Crystal & Symmetry & Case & Functional & Remark & Surface energy per unit area [J/m2] \\
\hline
Sc5AuAl4 & P4/mmm & (110) surface, 4.8 Å film & HSE06 hybrid DFT & doubtful: it includes the strain energy of another functional's geometry & 1.32 \\
V-Ir-Ga compound VIrGa & P$\bar{6}$2m, #189 & (10$\bar{1}$0)-oriented surface, 18.6 Å thick film & HISS & doubtful: it includes the strain energy of another functional's geometry & 2.84 \\
Ta-Ru compound Ta$_5$Ru & P4/mmm, #123 & (110)-oriented surface, 6.8 Å thick film & HSEsol+SOC & doubtful: it includes the strain energy of another functional's geometry & 3.11 \\
TiRhSi & Pnma & (100) surface, 9.3 Å film & rev-vdW-DF2 & doubtful: it includes the strain energy of another functional's geometry & 2.65 \\
scandium ruthenium nickel silicide ScRuNiSi$_2$ & I$\bar{4}$m2, #119 & (100)-oriented surface, 5.8 Å thick film & SevenNet-0 (machine-learned potential) & - & 1.65 \\
orthorhombic gadolinium orthochromite & - & (001)-oriented surface, 10.5 Å thick film & HSE06 hybrid DFT & not the ground state; doubtful: it includes the strain energy of another functional's geometry & 1.62 \\
Mg-La-Y-Al compound MgLaYAl & F$\bar{4}$3m, #216 & (110)-oriented surface, 5.3 Å thick film & DFT (PBEsol) & - & 1.07 \\
CaAu2GaGe & P4/nmm & (100) surface, 8.6 Å film & r2SCAN meta-GGA & - & 0.89 \\
cesium platinum oxide Cs$_4$PtO$_4$ & C2/m, #12 & (010)-oriented surface, 9.9 Å thick film & r2SCAN meta-GGA & - & 0.48 \\
β-Cu$_4$Ti & - & (100)-oriented surface, 6.7 Å thick film & r2SCAN meta-GGA & - & 1.93 \\
ordered Cd$_{0.2}$Zn$_{0.8}$Se$_{0.6}$Te$_{0.4}$ & Imm2, #44 & (010)-oriented surface, 6.3 Å thick film & PET-OMat-S (machine-learned potential) & - & 0.27 \\
Ti-Sn compound Ti$_2$Sn & Cmcm, #63 & (001)-oriented surface, 4.4 Å thick film & r2SCAN meta-GGA & - & 1.66 \\
TiPd2Au4 & C2/m & (100) surface, 9.0 Å film & mBEEF & doubtful: it includes the strain energy of another functional's geometry & 1.30 \\
Mg-Cu-Al compound Mg$_2$CuAl & P4mm, #99 & (110)-oriented surface, 8.5 Å thick film & r2SCAN+rVV10 & doubtful: it includes the strain energy of another functional's geometry & 1.03 \\
strontium tin arsenide SrSn$_2$As$_2$ & R$\bar{3}$m, #166 & (11$\bar{2}$0)-oriented surface, 6.3 Å thick film & HISS+SOC & doubtful: it includes the strain energy of another functional's geometry & 0.50 \\
Ti2CrZn & P4/mmm & (110) surface, 8.7 Å film & PET-OMat-S (machine-learned potential) & - & 2.00 \\
lanthanum rhodium silicide LaRhSi$_2$ & Cmcm, #63 & (001)-oriented surface, 8.4 Å thick film & DFT (PBEsol) & - & 1.43 \\
MgLiCl$_2$Br & P2$_1$/m, #11 & (010)-oriented surface, 7.5 Å thick film & HSE06 hybrid DFT & - & 0.15 \\
ordered Ta$_{0.5}$Nb$_{0.5}$C & P4/nmm, #129 & (100)-oriented surface, 9.4 Å thick film & MACE-MPA-0 (machine-learned potential) & - & 2.56 \\
Cu$_2$SrSiS$_4$ & I$\bar{4}$2m, #121 & (100)-oriented surface, 9.2 Å thick film & HSE06 hybrid DFT & - & 0.36 \\
ZrPd2Si2 & Cmc21 & (010) surface, 22.4 Å film & PET-OMAD-S (machine-learned potential) & - & 1.93 \\
ZnAl & P4/nmm & (100) surface, 7.0 Å film & optB88-vdW & doubtful: it includes the strain energy of another functional's geometry & 0.87 \\
ordered In$_{0.2}$Ga$_{0.2}$Al$_{0.6}$Sb & R3m, #160 & (11$\bar{2}$0)-oriented surface, 8.8 Å thick film & HSE06 hybrid DFT & - & 0.53 \\
Pd-Au-Ag-In compound Pd$_2$AuAg$_2$In$_2$ & C2/m, #12 & (100)-oriented surface, 4.6 Å thick film & HSE06 hybrid DFT & doubtful: it includes the strain energy of another functional's geometry & 0.91 \\